Simulation summary

* monoclinic HfO2, space group P21/c, with Sn substituted on 6.25% of the cation sublattice, zero stress, one Hf30Sn2O64 special quasirandom structure (SQS): r2SCAN+rVV10 (remark: not checked against measurements) direction-averaged optical permittivity 4.57
* wurtzite GaN with In on 33.3% of the cation sites, (0001) film at -3% biaxial strain, one quasi-random Ga32In16N48 cell, uniform polarization reversal through the layered hexagonal structure: DFT (PBEsol) (remark: not checked against measurements) switching barrier Eb 594.3 meV per formula unit, total energy change on polarization reversal with the dopant configuration frozen 0.1 meV per formula unit, Ps = ΔP/2 along the c axis 137.0 μC cm⁻²
* β-trisilicon tetranitride, H in an interstitial position paired with an Al substitutional on Si (H_i–Al_Si), charge -1, spin 1/2, about Cs symmetry, nucleus: N with 2 Si at 1.70 Å and 1 Al at 1.84 Å, 2.37 Å from the atom with the most spin: hybrid DFT (HSE06) (remark: this charge is never the stable one; the sign means little, as η is near 1) ¹⁴N NQCC -1.57 MHz, η 0.94
* reaction Al(C2H5)(Cp)* → Al(Cp)* + C2H5* on Al/Sc-terminated Al3Sc(111): harmonic transition-state theory on optB88-vdW//rev-vdW-DF2 (remark: the same calculation in rev-vdW-DF2 missed its lab check on barriers) base-10 logarithm of the forward reaction rate constant in s⁻¹ at 200 °C 5.1, base-10 logarithm of the forward reaction rate constant in s⁻¹ at 300 °C 6.3, base-10 logarithm of the forward reaction rate constant in s⁻¹ at 400 °C 7.2, 300 °C reverse rate constant per site at unit coverages, log10(k/s⁻¹) 7.0
* an isolated pair of neutral Li and Tl atoms, lowest electronic state found, relative to the separate atoms: scalar-relativistic r2SCAN (remark: not checked against measurements; lacks spin-orbit coupling, which matters here) pair interaction energy at an interatomic distance of 0.7 Å 150.4 eV, pair interaction energy at an interatomic distance of 0.8 Å 95.67 eV, pair interaction energy at an interatomic distance of 0.9 Å 61.67 eV, pair interaction energy at an interatomic distance of 1 Å 40.32 eV, pair interaction energy at an interatomic distance of 1.1 Å 26.81 eV, pair interaction energy at an interatomic distance of 1.2 Å 18.10 eV
* hydroxylated m-HfO2(-111) with 2.3 terminal and 2.3 bridging OH groups per nm², band of the Si-O stretch of O bonded to two Hf and Si (mixed with the skeletal bend at Si bonded to three C and O; one mode per cell) at the reacting site after the step O-H* + SiMe3(NMe2) → O-SiMe3* + HNMe2, cell covering 1.3 square nanometres: DFT (PBEsol) (remark: such values missed their lab check in r2SCAN+rVV10; the product may have lower forms) harm. freq. 870 cm-1
* non-crystalline In-Ga oxide of metal composition In:Ga = 1:5, O atom (bonded to 1 In and 2 Ga; 3.37 Å from the defect) at an O vacancy (charge +2; the missing O was bonded to 1 In and 2 Ga; nearest metals Ga at 2.0 Å, In at 2.4 Å, Ga at 2.5 Å, Ga at 3.4 Å and Ga at 3.7 Å): LAK on r2SCAN geometries (remark: such values missed their lab check; a learned potential made the glass; the structure isn't a minimum in HSE06; includes a lasting rearrangement of the glass) oxygen-17 quadrupolar coupling C_Q 5.20 MHz
* SiCl4(ads) → SiCl3(ads) + Cl(ads) on MoSi2(112) (tetragonal, Si termination, O precoverage 12.1 nm⁻²), 1.24 nm² of surface per periodic cell: harmonic transition-state theory on RPBE//rev-vdW-DF2 (remark: the layer has a lower arrangement that the search missed; the surface itself rearranges; may include a further rebuilding of the surface) log₁₀ of the reaction probability per gas-surface collision at 300 °C, without blocking by the layer -17.4
* N on O's site in amorphous In-Ga-Zn oxide (In:Ga:Zn = 3:1:1), Fermi level at the conduction band minimum, against ½N2 and ½O2: HSE06 (relaxed in HSE06) (remark: a learned potential made the glass; not checked against measurements, and a related check on crystals missed) formation energy standard deviation among defect sites, charge +1 0.49 eV, formation energy standard deviation among defect sites, charge 0 0.28 eV, formation energy standard deviation among defect sites, charge -1 0.23 eV
* zinc-blende SiGe, Si vacancy paired with a B substitutional on Ge (V_Si–B_Ge), alloy with ordered site occupancies, energetically preferred defect structure taken separately for each charge: hybrid DFT (HSE06) (remark: the spin is unsure; not checked against measurements) E_f(strained) − E_f(unstrained) for q = -1 at EF = E_VBM, hydrostatic ΔV/V0 = -1.5% -199 meV, E_f(strained) − E_f(unstrained) for q = -1 at EF = E_VBM, hydrostatic ΔV/V0 = +1.5% 174 meV, strain-induced change in formation energy of the defect in charge state -1 with the Fermi level at the valence band maximum, most favourable orientation, (001) biaxial strain of -2% -505 meV, strain-induced change in formation energy of the defect in charge state -1 with the Fermi level at the valence band maximum, most favourable orientation, (001) biaxial strain of +2% 71 meV, formation enthalpy change of the defect in charge state -1 with uniaxial loading along [110] to -1% strain, preferred orientation, Fermi energy at the valence-band edge -184 meV, formation enthalpy change of the defect in charge state -1 with uniaxial loading along [110] to +1% strain, preferred orientation, Fermi energy at the valence-band edge -2 meV
* non-crystalline In-Zn oxide of metal composition In:Zn = 1:5, O atom (bonded to 2 In and 2 Zn; 3.83 Å from the defect) at an O vacancy holding two H (charge +2; as one H on metal and a hydroxyl; the missing O was bonded to 3 In; nearest metals In at 2.1 Å, In at 2.2 Å, In at 2.9 Å, Zn at 3.5 Å and In at 3.6 Å): DFT (r2SCAN) (remark: such values missed their lab check; a learned potential made the glass; the sign means little, as η is near 1) oxygen-17 quadrupolar coupling C_Q -3.24 MHz, quadrupole asymmetry parameter η 0.90
* an interstitial O2 molecule in amorphous In-Ga-Zn oxide (In:Ga:Zn = 5:1:6), charge -1, as a superoxide ion, with O bonded to Zn at 2.07 Å, In at 2.42 Å, and O bonded to In at 2.34 Å, In at 2.52 Å: DFT (r2SCAN) (remark: a learned potential made the glass) length of the O-O bond 1.334 angstrom, harmonic wavenumber of the highest localised defect vibration (host immobilised) 1104 cm-1, mean Bader atomic charge QB of the specified O atoms -0.41 e